Calculated properties

SiO2 (space group P3121), (01-11) surface, α-quartz structure, 16.7 Å slab, with a stepped cut in a cell of 7.31 × 9.83 Å at 110°, on one of the slab's two faces, for the Si atom 1.15 Å below the outermost atom by DFT (r2SCAN) (remark: the slab may have begun to change phase, so it may depend on the thickness; the clean faces are a reconstruction, which may need heat to form; may depend on the slab's thickness; the indices depend on the axes' setting, which may be turned 180° about c from the usual one) → QTAIM atomic charge 3.23 e, shortest Si-O interatomic distance 1.602 Å